First-principles data

Within PBE+rVV10L, Fe$_6$NiPt in No. 123 is found to have a near-Fermi-level density of states (DOS, window half-width ≈ 0.2 eV) of 0.920 states/eV per atom, an electron spin polarization in an energy window around E$_F$ of -62.03 % and a maximum site-projected spin moment of 2.774 Bohr magnetons.
ordered ZnS$_{0.8}$Se$_{0.2}$ in No. 119 (under biaxial strain of -2.4% in the (001) plane) was studied in PET-OMat-S (machine-learned potential), where its total energy per atom referenced to zero strain equals 6.795 meV/atom and its average in-plane stress (tensile positive) equals -2.212 GPa.